formula, symmetry, functional, remark, energy of formation [eV per atom]
Sc-Ag-Ga compound ScAg2Ga2, "I4/mmm, #139", revTPSS, -, -0.26
NbTi3Si4, Pmm2, HSE06 hybrid DFT, doubtful: it includes the strain energy of another functional's geometry, -0.49
Ga4HgP4Te, "R3m, #160", vdW-DF-cx, doubtful: it includes the strain energy of another functional's geometry, -0.25
Zr-Pd-Cu compound Zr2PdCu2, "I4/mmm, #139", r2SCAN meta-GGA, -, -0.28
Sc-Zr-Rh compound Sc4ZrRh, "P4/mmm, #123", AM05, doubtful: it includes the strain energy of another functional's geometry, -0.28
TiLi2TeO6, "R3, #146", r2SCAN meta-GGA, -, -2.17
titanium boride Ti2B, "R3m, #160", SCAN, doubtful: it includes the strain energy of another functional's geometry, -0.51
Ba2AsI, R-3m, SG4, -, -1.49
zirconium nickel silicide ZrNiSi4, "R-3m, #166", r2SCAN meta-GGA, -, -0.41
CaCu2Ge2, I4/mmm, TM, -, -0.40
Zn3Mg2S3Se2, "Cm, #8", MACE-MPA-0 (machine-learned potential), -, -0.98
Zr4Te3Se, I4mm, r2SCAN+D3(BJ), -, -1.12
Pt-Ni-Co compound PtNi2Co3, "P4/mmm, #123", r2SCAN meta-GGA, -, -0.01
Pt4Si3Ge, "Pm, #6", SevenNet-0 (machine-learned potential), -, -0.64
Pb5SnSi4Ge2, "Cm, #8", MACE-MPA-0 (machine-learned potential), -, 0.30
Ti4IrCu, P4/mmm, GGA-PBEsol, -, -0.40
MgPb2SnTe4, C2/m, AM05, doubtful: it includes the strain energy of another functional's geometry, -0.44
barium zinc arsenide Ba2ZnAs2, "Ibam, #72", MS1, -, -1.04
AlBa2SbO6, "Fm-3m, #225", HSE06 hybrid DFT, -, -2.51
magnesium indium gallium sulfide MgInGa4S8, "F-43m, #216", r2SCAN meta-GGA, -, -0.80
TaZr2CN2, I4mm, GGA-PBEsol, -, -1.37
vanadium molybdenum nitride VMo3N4, "P-3m1, #164", N12, -, -0.55
Sb4S2TeSe3, "Pm, #6", rVV10, -, -0.28
MoTiCAs, "P-6m2, #187", HSE06 hybrid DFT, -, -0.66